Q: What does r2SCAN shifted to the HSE06 gap give for O7Te2Zn2 (P1)?
A: The refractive index extrapolated to infinite wavelength is 2.01, the electronic contribution to the dielectric constant is 4.05, the real refractive index (589 nm) is 2.08, the static electronic birefringence is 0.123, the birefringence value (Δn) at λ = 589 nm is 0.149 and the Abbe's number is 19.

Q: What does r2SCAN+rVV10 shifted to the HSE06 gap give for C6H10Cl2N2 (C2/c)?
A: The refractive index extrapolated to infinite wavelength is 1.73, the electronic contribution to the dielectric constant is 3.01, the real refractive index (589 nm) is 1.77, the static electronic birefringence is 0.210, the birefringence value (Δn) at λ = 589 nm is 0.232 and the Abbe's number is 31.

Task: estimate the r2SCAN+U shifted to the HSE06 gap result for BaLa3O12Ti4 (P1).
Answer: refractive index extrapolated to infinite wavelength 2.43, electronic contribution to the dielectric constant 5.92, real refractive index (589 nm) 1.64, static electronic birefringence 0.131, birefringence value (Δn) at λ = 589 nm 0.931 and direct absorption edge (α = 1 μm⁻¹) 1.68 eV

Task: estimate the r2SCAN shifted to the HSE06 gap result for Ba3Gd2IrO9 (P-3m1).
Answer: refractive index extrapolated to infinite wavelength 2.30, electronic contribution to the dielectric constant 5.29, real refractive index (589 nm) 2.43, static electronic birefringence 0.021, birefringence value (Δn) at λ = 589 nm 0.082 and direct absorption edge (α = 1 μm⁻¹) 1.82 eV

Q: What does r2SCAN+rVV10 shifted to the HSE06 gap give for Fr3PaS4 (Cmmm)?
A: The refractive index extrapolated to infinite wavelength is 2.10, the electronic contribution to the dielectric constant is 4.42, the real refractive index (589 nm) is 2.22, the static electronic birefringence is 0.152, the birefringence value (Δn) at λ = 589 nm is 0.192 and the direct absorption edge (α = 1 μm⁻¹) is 3.01 eV.

Task: estimate the r2SCAN shifted to the HSE06 gap result for HgLiPS4 (I-4).
Answer: refractive index extrapolated to infinite wavelength 2.25, electronic contribution to the dielectric constant 5.05, real refractive index (589 nm) 2.36, static electronic birefringence 0.058, birefringence value (Δn) at λ = 589 nm 0.047 and Abbe's number 14

Task: estimate the r2SCAN shifted to the HSE06 gap result for Cu2GdO2Se2Y (P4mm).
Answer: refractive index extrapolated to infinite wavelength 2.60, electronic contribution to the dielectric constant 6.78, real refractive index (589 nm) 2.80, static electronic birefringence 0.085, birefringence value (Δn) at λ = 589 nm 0.138 and direct absorption edge (α = 1 μm⁻¹) 2.49 eV

Q: What does r2SCAN shifted to the HSE06 gap give for Ra2HgF6 (Immm)?
A: The refractive index extrapolated to infinite wavelength is 1.60, the electronic contribution to the dielectric constant is 2.56, the real refractive index (589 nm) is 1.62, the static electronic birefringence is 0.006, the birefringence value (Δn) at λ = 589 nm is 0.006 and the Abbe's number is 54.

Task: estimate the r2SCAN shifted to the HSE06 gap + SOC result for BiSeCl (Pnma).
Answer: refractive index extrapolated to infinite wavelength 3.02, electronic contribution to the dielectric constant 9.12, real refractive index (589 nm) 3.60, static electronic birefringence 0.338, birefringence value (Δn) at λ = 589 nm 0.621 and direct absorption edge (α = 1 μm⁻¹) 1.93 eV

Task: estimate the r2SCAN shifted to the HSE06 gap result for KPdPuS3 (Cmcm).
Answer: refractive index extrapolated to infinite wavelength 3.03, electronic contribution to the dielectric constant 9.16, real refractive index (589 nm) 2.64, static electronic birefringence 1.074, birefringence value (Δn) at λ = 589 nm 0.388 and direct absorption edge (α = 1 μm⁻¹) 1.42 eV

Task: estimate the r2SCAN shifted to the HSE06 gap result for BaLi2Se2 (I4/mmm).
Answer: refractive index extrapolated to infinite wavelength 2.24, electronic contribution to the dielectric constant 5.02, real refractive index (589 nm) 2.36, static electronic birefringence 0.015, birefringence value (Δn) at λ = 589 nm 0.022 and direct absorption edge (α = 1 μm⁻¹) 2.94 eV

Q: What does r2SCAN+U shifted to the HSE06 gap give for CaClFeO2 (C2/m)?
A: The refractive index extrapolated to infinite wavelength is 1.88, the electronic contribution to the dielectric constant is 3.55, the real refractive index (589 nm) is 1.94, the static electronic birefringence is 0.103, the birefringence value (Δn) at λ = 589 nm is 0.133 and the Abbe's number is 22.

Task: estimate the r2SCAN shifted to the HSE06 gap result for Li5P3Ti (C2/c).
Answer: refractive index extrapolated to infinite wavelength 2.90, electronic contribution to the dielectric constant 8.38, real refractive index (589 nm) 3.62, static electronic birefringence 0.047, birefringence value (Δn) at λ = 589 nm 0.149 and direct absorption edge (α = 1 μm⁻¹) 1.53 eV

Task: estimate the r2SCAN+rVV10 shifted to the HSE06 gap result for C12H9Br2IN2Zn (P-1).
Answer: refractive index extrapolated to infinite wavelength 1.98, electronic contribution to the dielectric constant 3.92, real refractive index (589 nm) 2.16, static electronic birefringence 0.614, birefringence value (Δn) at λ = 589 nm 0.920 and direct absorption edge (α = 1 μm⁻¹) 2.68 eV

Task: estimate the r2SCAN+rVV10 shifted to the HSE06 gap result for O14P4Sn3 (P-1).
Answer: refractive index extrapolated to infinite wavelength 1.69, electronic contribution to the dielectric constant 2.86, real refractive index (589 nm) 1.72, static electronic birefringence 0.053, birefringence value (Δn) at λ = 589 nm 0.060 and Abbe's number 38

Task: estimate the r2SCAN+rVV10 shifted to the HSE06 gap result for C10H9Cl2NO3 (P-1).
Answer: refractive index extrapolated to infinite wavelength 1.75, electronic contribution to the dielectric constant 3.07, real refractive index (589 nm) 1.79, static electronic birefringence 0.257, birefringence value (Δn) at λ = 589 nm 0.293 and Abbe's number 26